| Crystal | Space group | System | Method | Remark | Result | lab value |
|---|---|---|---|---|---|---|
| MgCa3N | Pm-3m | C_N, 1 in 7 | r²SCAN | - | lattice parameter a 5.023 angstrom; mean dopant–neighbour distance over the 6 closest atoms 2.584 angstrom; relative change in volume per atom 1.383 % | - |
| Ni4Rh3 | - | film, in (001) orientation,, about 12 Å thick ({100} on the underlying cubic axes), with Co for the outermost Rh | HSE06 | - | magnetic moment 1.27 μB per atom | - |
| Co4Rh2Ir(100) surface | C2/m | 4.2 Å film | LDA | - | mean density of states in a window of roughly ±0.2 eV centred on EF 1.493 states/eV per atom; spin polarisation in the vicinity of the Fermi level -28.52 %; largest atomic spin magnetic moment 1.804 Bohr magnetons | - |
| UAsS(100) surface | I4/mmm | 3.8 Å film | LDA | - | surface energy per unit area 1.26 J m⁻² | - |
| Zn4PtY5(101) surface | P4/mmm | 6.9 Å film | HSEsol | doubtful: it includes the strain energy of another functional's geometry | surface energy per unit area 1.34 J m⁻² | - |
| SnLiBr3 | R3c | Al_Sn, 1 in 8 | PBEsol | - | cell spin magnetic moment 1 Bohr magnetons; largest atomic spin magnetic moment 0.352 Bohr magnetons | - |
| Ca2MgZn3 | P63/mmc | - | HSE06 | - | mean density of states in a window of roughly ±0.4 eV centred on EF 0.442 states/eV per atom | - |
| Ga2CuAgTeSe3 | P1 | - | HSE06 | - | atomic volume 25.0 Å³/atom | - |
| Cu2TiSb | P4/mmm | neutral V_Ti, 32-atom cell, from the pure elements | HSE06 | doubtful: it includes the strain energy of another functional's geometry | formation enthalpy 1.35 eV | - |
| Al6Cu2Ru(10-10) surface | P-3m1 | 10.5 Å film | r²SCAN | - | average nearest-neighbor distance ⟨dNN⟩ 2.449 angstrom; film thickness measured between the outermost atomic centers 9.178 angstrom; shortest nearest-neighbor distance 2.398 angstrom | - |
| Cu5Rh | P4/mmm | - | PBEsol | - | atomic volume 11.8 Å³/atom | - |
| Si6Ge5Sn | P-4m2 | - | HSE06 | - | calculated largest spacing between adjacent energy levels near the Fermi level 0.656 eV; calculated electronic gap between occupied and empty levels 0.656 eV | - |
| Ga3AlP3As | Pm | - | PBEsol | - | calculated largest spacing between adjacent energy levels near the Fermi level 1.150 eV; calculated electronic gap between occupied and empty levels 1.150 eV | - |
| bromide of Millon's base (Hg2NBr) | P63/mmc | Te_Br (6-fold site), 1 in 8 | PBEsol | doubtful: the moment doesn't fit the electron count, so bands are partly filled on this k-mesh | calculated electronic gap between occupied and empty levels 0.000 eV | - |
| ScRbTe2(11-20) surface | P63/mmc | 6.4 Å film | HSE06 | - | average nearest-neighbor distance ⟨dNN⟩ 3.008 angstrom; film thickness measured between the outermost atomic centers 5.465 angstrom; shortest nearest-neighbor distance 2.747 angstrom | - |
| Sn2CdZnAs4 | I-4 | - | PBEsol+D3(BJ)+U | - | atomic volume 25.6 Å³/atom | - |
| Cr2PdTe4 | I41/amd | Ti_Cr, 1 in 8 | PBEsol | - | lattice parameter a 7.871 angstrom; length of lattice vector c 11.08 angstrom; mean dopant–neighbour distance over the 6 closest atoms 2.740 angstrom; relative change in volume per atom 0.714 % | - |
| ZrGa2 | Cmmm | (010) surface, 12.8 Å film | PBEsol | doubtful: the k-mesh, or the interpolation on it, may be too coarse | mean density of states in a window of roughly ±0.2 eV centred on EF 0.341 states/eV per atom | - |
| Na2SnF6 | P-31m | neutral F vacancy, 27-atom cell | LDA | - | cell spin magnetic moment 1 Bohr magnetons; largest atomic spin magnetic moment 0.754 Bohr magnetons | - |
| AlZnCo2Ir2Ti2 | P-4m2 | neutral Ir_Ti (site 2 of 2), 32-atom cell | r²SCAN | - | mean density of states in a window of roughly ±0.4 eV centred on EF 0.369 states/eV per atom; spin polarisation in the vicinity of the Fermi level 28.69 %; cell spin magnetic moment 8.444 Bohr magnetons; largest atomic spin magnetic moment 1.441 Bohr magnetons | - |
| Rh4Sc5La(110) surface | P4/mmm | 9.1 Å film | PBEsol | - | surface energy per unit area 1.48 J m⁻² | - |
| InSn2AgTe4 | P2/m | - | r²SCAN+SOC | - | mean density of states in a window of roughly ±0.4 eV centred on EF 0.357 states/eV per atom | - |
| digallium pentatelluride (Ga2Te5) | C2/m | two-dimensional (2D) nanosheet, 1 layer | HSE06+D3 | - | ionization potential (IP) 5.30 eV | - |
| Cu3Au | Pmmm | - | r²SCAN+rVV10+SOC | doubtful: it includes the strain energy of another functional's geometry | formation energy per atom -0.02 eV per atom | Cu3Au (phase not stated): formation enthalpy = -6.84 kcal/mol, or -0.0742 eV/atom (298.15 K) |
| In3BiS6(010) surface | P21/m | 7.7 Å film | HISS+SOC | - | calculated electronic band gap 2.51 eV | - |
| ZnN6 | P1 | Ag_Zn, 1 in 4 | HSE06 | - | lattice parameter a 6.268 angstrom; b lattice parameter 6.154 angstrom; length of lattice vector c 7.861 angstrom; mean dopant–neighbour distance over the 4 closest atoms 2.202 angstrom; relative change in volume per atom 3.179 % | - |
| Co5Rh3Ru4 | P3m1 | Pd_Ru (site 1 of 4), 8.33% Pd | r²SCAN | - | lattice parameter a 2.648 angstrom; length of lattice vector c 25.04 angstrom; mean dopant–neighbour distance over the 12 closest atoms 2.646 angstrom; relative change in volume per atom 0.337 % | - |
| scheelite-type lutetium vanadate | I41/a | Ti_Lu, 1 in 4 | WC | - | cell spin magnetic moment 0.962 Bohr magnetons; largest atomic spin magnetic moment 0.689 Bohr magnetons | - |
| Pd7Sc3 | C2/m | - | r²SCAN+SOC | - | calculated electronic band gap 0.00 eV | - |
| Sn3Ge2Si | Cm | - | r²SCAN | doubtful: the gap is so narrow that the bands may be crossed or inverted | calculated minimum vertical band gap 0.065 eV | - |
| Hf2S | P63/mmc | Ir substituting for Hf, 1 in 16 | r²SCAN-L | doubtful: it includes the strain energy of another functional's geometry | substitution energy E_sub 0.50 eV | - |
| ScFeIrRh | F-43m | (110) surface, 8.7 Å film | PBEsol | - | average nearest-neighbor distance ⟨dNN⟩ 2.588 angstrom; film thickness measured between the outermost atomic centers 7.037 angstrom; shortest nearest-neighbor distance 2.539 angstrom | - |